Task: estimate the PBEsol result for a neutral Co-site vacancy (VCo) in tetragonal Al₂CoIr (P4/mmm) (32-atom host supercell, chemical potentials taken from the elemental phases).
Answer: defect formation enthalpy ΔHf 1.12 eV

Q: What does r2SCAN+D3(BJ)-ATM give for a neutral Te vacancy (next to 2 Cd and 2 Zn) in CdZn2STe2 (Cm) (36-atom cell, from the pure elements) (remark: doubtful: it includes the strain energy of another functional's geometry)?
A: The defect formation enthalpy ΔHf is 2.51 eV.

Q: What does MACE-MPA-0 (machine-learned potential) give for a neutral In-on-Ga antisite (InGa) (next to 3 As and 1 P) in triclinic GaIn₂PAs₂ (P1) (24-atom host supercell, chemical potentials taken from the elemental phases)?
A: The defect formation enthalpy ΔHf is 0.25 eV.

Q: What does PBEsol give for a neutral Pd-site vacancy (VPd) (site 2 of 2) in orthorhombic Pd₂Mn (Pnma) (24-atom cell, Mn-rich growth conditions)?
A: The defect formation enthalpy ΔHf is 1.54 eV.

Q: What does PBE+D3 give for a neutral As-site vacancy (VAs) in cubic indium monoarsenide (F4̄3m) (32-atom cell, As-rich growth conditions)?
A: The defect formation enthalpy ΔHf is 2.62 eV.

Q: What does PBE+D3(BJ) give for a neutral Se-on-Ga antisite (SeGa) (site 1 of 2) in 3R-gallium monoselenide ((0001) biaxial strain ε = +2%, 28-atom cell, Se-rich limit)?
A: The defect formation enthalpy ΔHf is 1.29 eV.

Task: estimate the PET-OMat-S (machine-learned potential) result for a neutral Se vacancy in wurtzite ZnSe (P63mc) (36-atom cell, Se-rich).
Answer: defect formation enthalpy ΔHf 3.40 eV

Task: estimate the PBEsol result for a neutral Ge vacancy (next to 4 Ge) in Ge5Si (Cm) (under +1% of biaxial strain in the (001) plane, 30-atom cell, Si-rich) (remark: doubtful).
Answer: defect formation enthalpy ΔHf 2.60 eV

Q: What does SevenNet-0 (machine-learned potential) give for neutral Cu at an interstitial site (Cuᵢ) in monoclinic TiSc₂SiO₇ (Cm) (33-atom host supercell, chemical potentials taken from the elemental phases)?
A: The defect formation enthalpy ΔHf is 2.82 eV.

Q: What does LDA give for a neutral As vacancy (next to 2 Al and 2 In) in In2AlAs3 (I-4m2) (30-atom cell, from the pure elements) (remark: doubtful: it includes the strain energy of another functional's geometry)?
A: The defect formation enthalpy ΔHf is 3.29 eV.

Task: estimate the PBE+rVV10L result for a neutral P-site vacancy (VP) (site 2 of 6) in β-ruthenium tetraphosphide (P1̄) (30-atom cell, P-rich growth conditions) (remark: doubtful: it includes the strain energy of another functional's geometry).
Answer: defect formation enthalpy ΔHf 3.00 eV

Q: What does r²SCAN give for a neutral Si-site vacancy (VSi) (site 1 of 8) in monoclinic SiGe (P2₁) (32-atom cell, Ge-rich growth conditions) (remark: doubtful)?
A: The defect formation enthalpy ΔHf is 3.65 eV.

Q: What does PBE give for a neutral Si vacancy in HfSiC2 (R3m) (28-atom cell, from the pure elements)?
A: The defect formation enthalpy ΔHf is 6.44 eV.

Task: estimate the optB88-vdW result for neutral interstitial Cd (Cdᵢ) in rock-salt cadmium monoxide (32-atom cell, O-rich growth conditions).
Answer: defect formation enthalpy ΔHf 6.57 eV

Q: What does r²SCAN give for a neutral In-on-Sb antisite (InSb) (site 1 of 6) in trigonal Al₄GaInSb₆ (P3m1) (36-atom host supercell, chemical potentials taken from the elemental phases) (remark: doubtful: it includes the strain energy of another functional's geometry)?
A: The defect formation enthalpy ΔHf is 2.20 eV.

Q: What does SevenNet-l3i5+D3(BJ) (machine-learned potential) give for a neutral Zr-on-Hf antisite (ZrHf) (site 3 of 3) in orthorhombic Hf₃ZrO₈ (Pmmm) (24-atom host supercell, chemical potentials taken from the elemental phases)?
A: The defect formation enthalpy ΔHf is 0.77 eV.

Task: estimate the revPBE result for a neutral As-site vacancy (VAs) (6-fold site) in hexagonal GaTi₂As₃ (P6̄m2) (24-atom host supercell, chemical potentials taken from the elemental phases) (remark: doubtful: it includes the strain energy of another functional's geometry).
Answer: defect formation enthalpy ΔHf 3.18 eV

Task: estimate the LDA result for a neutral In-on-Ga antisite (InGa) (next to 1 Ga and 3 Se) in triclinic Ga₂In₂Se₃Te (P1) (32-atom supercell, +1% in-plane biaxial strain, (100)-oriented in the ordered crystal's frame, pure-element reservoirs) (remark: doubtful: it includes the strain energy of another functional's geometry).
Answer: defect formation enthalpy ΔHf -0.10 eV

Task: estimate the PET-OMat-S (machine-learned potential) result for a neutral S-on-W antisite in a sheet of WS2 (36-atom cell, W-rich).
Answer: defect formation enthalpy ΔHf 7.07 eV

Q: What does r²SCAN give for a neutral Mg-site vacancy (VMg) in wurtzite magnesium telluride (36-atom cell, Te-rich growth conditions)?
A: The defect formation enthalpy ΔHf is 2.35 eV.

Q: What does PET-OMat-S (machine-learned potential) give for a neutral Sn-on-S antisite (SnS) (site 1 of 4) in hexagonal SnW₂NbS₈ (P6̄m2) (36-atom host supercell, chemical potentials taken from the elemental phases) (remark: doubtful: it includes the strain energy of another functional's geometry)?
A: The defect formation enthalpy ΔHf is 2.44 eV.

Q: What does PET-OMAD-S (machine-learned potential) give for a neutral Cu-on-Te antisite (CuTe) in tetragonal GaInCu₂Te₄ (I4̄) (32-atom host supercell, chemical potentials taken from the elemental phases)?
A: The defect formation enthalpy ΔHf is 2.59 eV.

Task: estimate the SevenNet-l3i5+D3(BJ) (machine-learned potential) result for a neutral Si-on-Ge antisite (SiGe) (site 1 of 5) in monoclinic SiGe₅N₈ (Pm) (28-atom host supercell, chemical potentials taken from the elemental phases).
Answer: defect formation enthalpy ΔHf -2.39 eV

Q: What does PBEsol give for a neutral Cr-on-Ti antisite (site 2 of 2) in Ti3CrN4 (P4/mmm) (32-atom cell, from the pure elements)?
A: The defect formation enthalpy ΔHf is 2.78 eV.